According to DFT (PBEsol), ordered In$_{0.75}$Al$_{0.25}$Sb (Cm, monoclinic) (Cm order with 33% unlike pairs) has a formation energy per atom of -0.1 eV per atom.
According to PET-MAD-S 1.6 (machine-learned potential), GeSi$_{2}$O$_{6}$ (C2, monoclinic) has an average volume per atom of 13 Å3/atom.
At the rVV10 level, Ge2C3 (R3m) (at 2 GPa) shows a volume change of -2.311 %.
At the DFT (LDA) level, luzonite-type In$_{0.75}$Ga$_{0.25}$As (P$\bar{4}$3m, cubic) (-4.5% uniaxial strain along [110]) shows a crystallographic density D$_{x}$ of 5.800 g/cc, an avg. NN distance r$_{NN}$ of 2.495 angstrom, a shortest Ga nearest-neighbour distance of 2.433 angstrom, a first-shell Ga bond distance (max.) of 2.460 angstrom and a mean strain normal to the load axis of 1.248 %.
According to DFT (PBE), magnesium zirconium nitride (Mg$_{4}$ZrN$_{4}$) (P$\bar{4}$3m, cubic) (+1% biaxial strain in the (001) plane) has a direction-averaged hole mass m$_{h}$ (harmonic mean) of 1.253 m_e, a strain-induced change in total energy of 2.007 meV per atom and a ⟨σ$_{∥}$⟩ (tension positive) of 2.468 GPa.
At the PET-MAD-S 1.6 (machine-learned potential) level, In4Ga2P3As3 (Cm) shows a Hill-averaged shear modulus G$_{H}$ of 33.31 GPa, an isotropic Young's modulus in the Voigt–Reuss–Hill (VRH) scheme of 84.94 GPa, a ν (Hill average) of 0.275, a calculated Vickers hardness (empirical relation) of 5.030 GPa, a longitudinal wave speed c$_{L}$ in a polycrystal of 4.612 km/s and a transverse elastic wave velocity in the polycrystal of 2.569 km/s.
At the DFT (PBE) level, CSi$_{2}$O$_{6}$ (C222, orthorhombic) shows an average electron effective mass of 0.55 m_e.
At the rev-vdW-DF2 level, Pb$_{2}$AsI (Amm2, orthorhombic) (at 1 GPa) shows a first-shell Pb bond distance (max.) of 3.304 angstrom and a volume change of -3.553 %.